BaNi2P2 (I4/mmm), +3.6% biaxial strain in the (001) plane, other dimensions held by DFT (PBEsol) => min. optical phonon freq. at Γ (imag. as negative) 62.33 1/cm
cubic Sr2ScNbO6 (Fm-3m), keeping the Ba2ScNbO6 lattice by N12 => min. optical phonon freq. at Γ (imag. as negative) -122.0 1/cm